Simulation summary

| Crystal | Symmetry | Functional | Result |
|---|---|---|---|
| LaZr3N5 | P2/m | r2SCAN | volume 15.2 Å³/atom |
| Sr4Cd2As2Se3 | P-3m1 | G₀W₀@r2SCAN (with r2SCAN's spin-orbit coupling added) | calculated least direct gap by G0W0 with spin-orbit coupling 1.73 eV; calculated excess of the least direct gap over the band gap by G0W0 with spin-orbit coupling 0.02 eV |
| AlTi3O8 | P-4m2 | r2SCAN+U | density 3.71 g/cm³; energy above competing phases 110 meV/atom; states at Fermi level 0.10 per eV per atom |
| Mg2V2O7 | P-1 | r2SCAN | free energy of adsorbed OH 2.11 eV; free energy of the step from OH to O 2.17 eV; distance from 1.6 eV of the free energy of the step from OH to O 0.57 eV |